First-principles data

formula & space group & system & method & mean distance to the nearest neighbour [Å] & shortest distance from O to its first shell of neighbours [Å] & longest distance from O to its first shell of neighbours [Å] \\
\hline
La2Mn2O5 & Pbam & +3% shear, axes [001] and [010] & DFT-r2SCAN & 2.080 & 1.961 & 2.003 \\
Co2PdSiO4 & Fmm2 & +3% biaxial strain in (001), no Poisson relaxation & DFT-r2SCAN & 1.820 & 1.644 & 1.658 \\